At the diffusion Monte Carlo on cohesion (with LDA's fixed nodes) level, Na2Te [Fm-3m] shows a cohesive energy by diffusion Monte Carlo of 2.70 eV per atom. In experiments on Na2Te (Fm-3m), the cohesive energy is 2.52 eV per atom (heats of formation). According to r²SCAN, La5Pt6 [No. 65] has a density of 11.37 g/cm³, an energy above competing phases of 14 meV/atom, a cohesive energy of 6.12 eV/atom and a states at Fermi level of 0.66 per eV per atom. According to r²SCAN, the (100) surface of C15 LaOs2 [Fd-3m] has a work function of 3.2 eV. According to r²SCAN, ordered Mg0.4Cd0.6Te0.2S0.8 [No. 4] has a bulk modulus of 55 GPa. According to r2SCAN+DMFT at 600 K, paramagnetic, BaNi2(AsO4)2 [R-3] has a largest instantaneous local moment along one axis by DMFT of 1.91 μB, a paramagnet's largest lasting local moment along one axis by DMFT of 1.88 μB and a gap of the paramagnet by DMFT of 4.91 eV. According to r2SCAN+DMFT at 600 K, paramagnetic, perovskite SmNiO3 [No. 62] (remark: 4f moments left out; 4f levels left out) has a largest instantaneous local moment along one axis by DMFT of 1.35 μB, a paramagnet's largest lasting local moment along one axis by DMFT of 0.60 μB and a gap of the paramagnet by DMFT of 0.0 eV. At the r²SCAN level, cubic Rb2Te shows a formation energy of -1.2 eV per atom. According to r²SCAN, MgAl4O7 [No. 15] has a bulk modulus of 141 GPa.